Calculated properties

Task: estimate the r²SCAN result for an In atom (with a share of the trapped electrons; neighbours O at 2.16, 2.21, 2.32 and 2.33 Å; nearest metal Zn at 2.73 Å; 1.9 Å from the defect) at an O vacancy (charge 0; the missing O was bonded to 2 In, 1 Ga and 1 Zn; nearest metals In at 1.9 Å, Zn at 2.0 Å, Ga at 2.0 Å, In at 2.1 Å and Zn at 3.3 Å) in InGaZnO<sub>4</sub> (amorphous) (remark: such values missed their lab check, which had only other elements; a learned potential made the glass; the sign means little, as η is near 1).
Answer: quadrupole coupling C_Q of ¹¹⁵In 208 MHz and field-gradient asymmetry η 0.92